Simulation summary

[r²SCAN on r²SCAN+rVV10 geometries] hydroxylated (111) surface of bixbyite-type In₂O₃ with a bridging OH coverage of 3.4 nm⁻², surface O atom (bonded to In, and to Hf of the adsorbate; accepting an H bond from O; 0.7 Å above the adsorbate-free surface's top heavy atom) beside the adsorbed product of the step O-H* + Hf(NEtMe)4 → O-Hf(NEtMe)3* + HNEtMe, coverage 0.56 per nm² (remark: the product may have lower forms; less sure, as electrons probably drifted into a level that the hole pulls down): final-state partial charge on O from Bader analysis, including the charge of the core hole = -0.75 e
[r²SCAN on r²SCAN+rVV10 geometries] Ru(0001) (clean surface), O atom (bonded to C, and to Ru of the surface; one of 2 alike) of intact adsorbed CO2, coverage 0.99 per nm²: O Bader charge (ground state) = -1.09 e, final-state partial charge on O from Bader analysis, including the charge of the core hole = -0.73 e, increase in the adsorbate's Bader electron population with the core hole (an overestimate of the charge transfer) = 0.76
[r²SCAN on r²SCAN+rVV10 geometries] bare w-ZnO(10-10), surface O atom (bonded to 2 Zn, and to Hf of the adsorbate; 0.1 Å below the adsorbate-free surface's top heavy atom) beside the adsorbed product of the step HfCl3* → HfCl2* + Cl* (earlier: HfCl4 dissociates at its bond to Cl), coverage 0.75 per nm² (remark: the product may have lower forms): O Bader charge (ground state) = -1.24 e, final-state partial charge on O from Bader analysis, including the charge of the core hole = -0.76 e
[r²SCAN on r²SCAN+rVV10 geometries] hydroxylated β-Ga2O3(010), with 5.8 terminal OH and 5.8 bridging OH per nm², surface O atom (bonded to 2 Ga, and to Ga of the adsorbate; 1.7 Å below the adsorbate-free surface's top heavy atom; one of 2 alike) beside the adsorbed product of the step (O)2GaEt* + H2O → (O)2Ga(OH)* + C2H6 (earlier: GaEt3 binds at O-H and loses Et as C2H6, then the grafted group loses Et as C2H6 to another O-H), coverage 0.73 per nm² (remark: the product may have lower forms): O Bader charge (ground state) = -1.28 e, final-state partial charge on O from Bader analysis, including the charge of the core hole = -0.78 e, range of initial-state O 1s core-level shifts among like atoms (max − min) = 0.09 eV